Calculated properties

With r2SCAN, we obtain for Al5As3Sb2 in Imm2 a lattice parameter along the a axis of 4.157 angstrom, a length of lattice vector b of 20.84 angstrom, a cell parameter along the c axis of 5.856 angstrom, a crystal density of 3.949 g/cm^3, an average nearest-neighbor distance of 2.499 angstrom and a minimum first-shell distance around Al of 2.461 angstrom.

Calculations on HfS2 in Pca21 with r2SCAN yield a lattice parameter along the a axis of 6.372 angstrom, a length of lattice vector b of 6.054 angstrom, a cell parameter along the c axis of 6.153 angstrom, a crystal density of 6.789 g/cm^3 and an average nearest-neighbor distance of 2.526 angstrom. Experiment gives HfS2 (hexagonal, P-3m1) a density of 6.03 g/cm³ (theoretical density).

Calculations on tetragonal intermetallic MgLaY in I4mm with r2SCAN yield a lattice parameter along the a axis of 3.849 angstrom, a cell parameter along the c axis of 12.86 angstrom, a crystal density of 4.395 g/cm^3 and an average nearest-neighbor distance of 3.340 angstrom.

Calculations on orthorhombic intermetallic TaVPt2 in Fmmm with r2SCAN yield a lattice parameter along the a axis of 5.471 angstrom, a length of lattice vector b of 5.477 angstrom, a cell parameter along the c axis of 8.051 angstrom, a crystal density of 17.13 g/cm^3, an average nearest-neighbor distance of 2.736 angstrom and an average nearest-neighbor distance around V (CN = 12) of 2.774 angstrom.

Calculations on cubic cesium sodium zinc fluoride Cs2NaZnF6 in Fm-3m with r2SCAN yield a lattice parameter along the a axis of 8.700 angstrom, a crystal density of 4.722 g/cm^3, an average nearest-neighbor distance of 2.232 angstrom, a minimum first-shell distance around Cs of 3.083 angstrom and a maximum distance from Cs to its first-shell neighbors of 3.083 angstrom.

Calculations on rhombohedral platinum(IV) selenide (PtSe2) in R-3m with rVV10 yield a lattice parameter along the a axis of 3.773 angstrom, a cell parameter along the c axis of 17.13 angstrom, a crystal density of 8.325 g/cm^3 and an average nearest-neighbor distance of 2.562 angstrom. Measurements on PtSe2 (P-3m1) find a density of 9.53 g/cm³.

With r2SCAN, we obtain for orthorhombic zinc gallium tin nitride ZnGa2SnN4 in Pmm2 a lattice parameter along the a axis of 3.285 angstrom, a length of lattice vector b of 6.556 angstrom, a cell parameter along the c axis of 4.643 angstrom, a crystal density of 6.303 g/cm^3 and an average nearest-neighbor distance of 1.967 angstrom.

Calculations on MgSiO3 post-perovskite in Cmcm with r2SCAN yield a lattice parameter along the a axis of 2.685 angstrom, a length of lattice vector b of 9.093 angstrom, a cell parameter along the c axis of 6.656 angstrom, a crystal density of 4.104 g/cm^3, an average nearest-neighbor distance of 1.844 angstrom and a minimum first-shell distance around Si of 1.791 angstrom. In experiments on MgSiO3 (enstatite, Pbca), the density is 3190 kg/m³.

Calculations on orthorhombic Cd3ZnSe2Te2 in Amm2 with r2SCAN yield a lattice parameter along the a axis of 4.392 angstrom, a length of lattice vector b of 8.863 angstrom, a cell parameter along the c axis of 12.45 angstrom, a crystal density of 5.591 g/cm^3 and an average nearest-neighbor distance of 2.629 angstrom.

Calculations on rhombohedral RbClF2 in R-3m with PBEsol yield a lattice parameter along the a axis of 4.598 angstrom, a cell parameter along the c axis of 16.99 angstrom, a crystal density of 2.545 g/cm^3, an average nearest-neighbor distance of 2.106 angstrom and an average nearest-neighbor distance around Cl (CN = 2) of 1.867 angstrom.

With r2SCAN, we obtain for Sc2S3 in R-3c a lattice parameter along the a axis of 6.453 angstrom, a cell parameter along the c axis of 17.62 angstrom, a crystal density of 2.918 g/cm^3 and an average nearest-neighbor distance of 2.555 angstrom. When Sc2S3 (Fddd) is measured, the density is 2.91 g/cm³.

With r2SCAN, we obtain for orthorhombic MgCd2S2Se in Imm2 a lattice parameter along the a axis of 4.170 angstrom, a length of lattice vector b of 4.184 angstrom, a cell parameter along the c axis of 17.61 angstrom, a crystal density of 4.240 g/cm^3 and an average nearest-neighbor distance of 2.523 angstrom.